First-principles data

r²SCAN+rVV10 predicts that AlMe2(OiPr) adsorbed on bare MgO(100) (molecularly adsorbed at 0.71 per nm²) has a shortest O-Mg bond length between adsorbate and surface of 2.04 Å, a shortest Al-O bond length between adsorbate and surface of 1.83 Å, a largest change in Al–O bond distance upon adsorption of 0.075 Å and a largest change in Al–C bond distance upon adsorption of 0.041 Å.